According to vdW-DF-cx, tetragonal MnPd₂PtNi₄ [P4/mmm] has a net magnetic moment of 0.82 μB per atom.
According to MGGAC, trigonal ZrVSnSe₆ [P3m1] has a net magnetic moment of 0.11 μB per atom.
At the r²SCAN level, CoPd4NiSn2 [Amm2] (on the lattice of AuPd4NiSn2) shows a net magnetic moment of 0.24 μB per atom.
At the HSE06+D3 level, IrAsO2F6 [Cmmm] shows a net magnetic moment of 0.20 μB per atom.